Calculated properties

r2SCAN run on Pt₂CuAg (R-3m, #166) finished: calculated density = 15.73 g cm⁻³, energy relative to competing phases = 2 meV per atom, E_coh per atom = 4.66 eV/atom, electronic density of states at the Fermi level N(EF) = 0.38 per eV per atom
r2SCAN run on Hf₂₆O₄₉Se₃ (P1, #1) finished: volume per atom = 12 A^3/atom